| compound | symmetry | functional | result |
|---|---|---|---|
| NbVP | Pnma, No. 62 | r2SCAN | elastic stiffness C11 367 GPa; elastic stiffness C12 194 GPa; elastic stiffness C13 135 GPa; elastic stiffness C22 329 GPa; elastic stiffness C23 145 GPa; elastic stiffness C33 397 GPa |
| SrIr₂In₃ | Cmcm, No. 63 | r2SCAN | Im ε_inter at ħω = 0.5 eV 86; Im ε_inter at ħω = 0.75 eV 52; Im ε_inter at ħω = 1 eV 28; Im ε_inter at ħω = 1.25 eV 18; Im ε_inter at ħω = 1.5 eV 13; Im ε_inter at ħω = 2 eV 11 |